DFT results

Ru substituting for Al at the coincidence interface of Al-terminated θ-CuAl2(001) with two sheets of graphene, one solute atom in 1.08 nm², cells matched 3:20 at the surfaces, in-plane twist 15°, graphene strains 3.5% and -0.4% by r2SCAN+rVV10 (remark: not checked against measurements; an idealized interface, with no sites tried inside the graphene) => free-surface segregation energy from a substitutional site in bulk CuAl2 (negative if bound) (solute on the CuAl2 fracture surface) -0.22 eV
Ta-for-Cu substitution at the coincidence-site-lattice interface of θ-CuAl2(001) (Al-terminated) and α-quartz SiO2(0001) (O-terminated), one solute per 1.08 nm² of interface, lattice-matched at 3:5 surface cells with a 15° twist, mismatch strain of 3.5% and -0.4% taken up by SiO2 by r2SCAN (remark: not checked against measurements; an idealized interface, with no sites tried inside the SiO2; the partner has distorted; may depend strongly on the coverage; the conductor would break within itself first; the fracture surfaces are metastable; the bare oxygen-rich face may have a lower form) => free-surface segregation energy from a substitutional site in bulk CuAl2 (negative if bound) (solute on the CuAl2 fracture surface) -0.97 eV